Computed values

- IrMn (space group C2/m), +1.5% equibiaxial strain in (001): PBEsol longest Ir–neighbour distance in the first coordination sphere 2.723 Å, lattice strain perpendicular to the (001) planes -0.643 %
- PbMg5S3Se3 (space group Cm), at a pressure of 2 GPa: HSE06@PBE computed energy gap 2.9 eV
- ferroelectric LiTaO3 (space group R3c), uniaxially strained by +0.75% along [11-20]: r²SCAN m_e* 1.09 mₑ
- Rb2NaFeF5 (space group P4/mbm): r²SCAN highest spin magnetic moment among all atomic sites 3.700 μ_B
- WS2 (space group P63/mmc), +3% uniaxial strain along [11-20]: PBE+D3(BJ) strain energy per atom 10.78 meV/atom, uniaxial normal stress (compression negative) 6.377 GPa
- Li2Mn2CoO8 (space group C2/m), under biaxial strain of +2% in the (001) plane, other dimensions fixed: PBEsol (remark: doubtful) mean density of states in a window of roughly ±0.4 eV centred on E_F 0.378 states/eV per atom, DOS spin polarization near E_F 71.71 %, highest spin magnetic moment among all atomic sites 2.279 μ_B, strain energy per atom 6.883 meV/atom, half-trace of the in-plane stress tensor (compression negative) 5.585 GPa
- spinel FeIn2S4, uniaxially strained by +2.4% along [001]: HSE06 total magnetic moment per atom 0.6 μ_B/atom
- ordered ZnGe0.5Si0.5N2 (space group Pc), -1.5% equibiaxial strain in (010): PET-MAD-S 1.6 (machine-learned potential) atomic volume 11 Å³/atom
- TiSi (space group Cmmm), +1% equibiaxial strain in (010): PBE mean density of states in a window of roughly ±0.2 eV centred on E_F 0.528 states/eV per atom, mean carrier speed at the Fermi energy 4.520 10⁵ m/s, strain energy per atom 1.345 meV/atom, half-trace of the in-plane stress tensor (compression negative) 1.675 GPa
- SnMgO2 (space group P4/nmm): LDA ΔE_f -2.1 eV/atom
- NaZnAs (space group P4/nmm), same cell size and shape as NaZnSb: PET-OMAD-S (machine-learned potential) (remark: without LO-TO splitting) highest-frequency Γ mode without LO–TO splitting 195 cm^-1
- TiVN2 (space group Pmm2), -1% equibiaxial strain in (010): r²SCAN atomic volume 9 Å³/atom